Computed values

WPtS4, sheet by r²SCAN (remark: doubtful: it includes the strain energy of another functional's geometry) => E_f -0.39 eV atom⁻¹